First-principles data

With ωB97M-V//ωB97X-D3(BJ), we obtain for the gas-phase dissociation CrO2H(OiPr)⁺ (rearranged) → CrO2(OiPr) + H⁺ (remark: not checked against measurements; the double hybrid and the other functionals disagree) a dissociation energy D_0 of 8.36 eV.